Simulation summary

PBEsol ΔSCF on r2SCAN+rVV10 geometries run on hydroxylated monoclinic ZrO2(-111), with 4.5 bridging OH per nm², surface Zr atom (bonded to 6 O, and to O of the adsorbate; 1.7 Å below the adsorbate-free surface's top heavy atom) beside intact adsorbed iPrOH, coverage 0.75 per nm² (remark: its lab check passed, but had no case like this; its calibration, in a metal, may not carry over; a bond of the surface opens; less sure for a transition metal in a compound) finished: core-level Zr 3d5/2 binding energy (from the vacuum level of the adsorbate-free surface, calibrated to one measured line) = 185.83 eV